Within binary-encounter-Bethe (BEB) theory on Hartree-Fock orbitals with an ωB97M-V threshold, gaseous SiMe2(SH) (name: dimethyl(sulfanyl)silicon) (remark: not checked against measurements) is found to have a total EI cross section (8 eV) of 0.151 Å², a total EI cross section (10 eV) of 0.547 Å², a total EI cross section (12 eV) of 1.16 Å², a total EI cross section (15 eV) of 2.62 Å², a total EI cross section (20 eV) of 5.79 Å² and a total EI cross section (30 eV) of 9.97 Å². gaseous BMe(OtBu) (name: (tert-butoxo)(methyl)boron) was studied in binary-encounter-Bethe (BEB) theory on Hartree-Fock orbitals with an ωB97M-V threshold (remark: not checked against measurements), where its total EI cross section (8 eV) equals 0.198 Å², its total EI cross section (10 eV) equals 0.524 Å², its total EI cross section (12 eV) equals 0.794 Å², its total EI cross section (15 eV) equals 1.70 Å², its total EI cross section (20 eV) equals 5.18 Å² and its total EI cross section (30 eV) equals 10.6 Å². Within binary-encounter-Bethe (BEB) theory on Hartree-Fock orbitals with an ωB97M-V threshold, gaseous Si2H5(NiPr2) (name: (diisopropylamino)disilane) (remark: not checked against measurements) is found to have a total EI cross section (8 eV) of 0.0399 Å², a total EI cross section (10 eV) of 0.477 Å², a total EI cross section (12 eV) of 0.958 Å², a total EI cross section (15 eV) of 3.17 Å², a total EI cross section (20 eV) of 8.97 Å² and a total EI cross section (30 eV) of 17.7 Å². gaseous LaH (name: lanthanum monohydride) was studied in binary-encounter-Bethe (BEB) theory on Hartree-Fock orbitals with an ωB97M-V threshold (remark: not checked against measurements; its ionization threshold is unsure; Hartree-Fock's electronic state may differ from DFT's; spin-contaminated), where its total EI cross section (8 eV) equals 2.54 Å², its total EI cross section (10 eV) equals 4.15 Å², its total EI cross section (12 eV) equals 5.64 Å², its total EI cross section (15 eV) equals 7.20 Å², its total EI cross section (20 eV) equals 8.60 Å² and its total EI cross section (30 eV) equals 9.44 Å².